| Compound | Symmetry | Theory | Refractive index | Birefringence Δn |
|---|---|---|---|---|
| cubic MgIn2S4 | Fd-3m, no. 227 | r2SCAN, of the electrons alone | 2.369 | 0.000 |
| cubic RuTeSe | P213, no. 198 | r2SCAN, of the electrons alone, at long wavelengths | 4.095 | 0.000 |
| orthorhombic InHfF7 | Cmcm, no. 63 | r2SCAN, of the electrons alone, at long wavelengths | 1.454 | 0.062 |
| Ca2Ti3O8 | P2/m | r2SCAN, of the electrons alone, at long wavelengths | 2.074 | 0.297 |